First-principles data

Compound & System & Theory & Remark & Result \\
\hline
4H-SiC with SiO$_{2}$ films on its polar faces (model 4) & model's 78 C atoms bonded to four Si in the 4H-SiC in a stack & PBEsol on HSE06 geometries & atoms' shifts narrowly missed their lab check; one small model of the interface & mean initial-state C 1s binding-energy shift (relative to the mean line inside the 4H-SiC) 0.00 eV; lowest initial-state C 1s binding-energy shift (relative to the mean line inside the 4H-SiC) -0.67 eV; highest initial-state C 1s binding-energy shift (relative to the mean line inside the 4H-SiC) 0.57 eV \\
SiO2 on diamond(111) & model's 160 C atoms bonded to four C in the diamond in a stack & PBEsol on HSE06 geometries & atoms' shifts narrowly missed their lab check; one small model of the interface & mean initial-state C 1s binding-energy shift (relative to the mean line inside the diamond) -0.07 eV; lowest initial-state C 1s binding-energy shift (relative to the mean line inside the diamond) -0.47 eV; highest initial-state C 1s binding-energy shift (relative to the mean line inside the diamond) 0.15 eV \\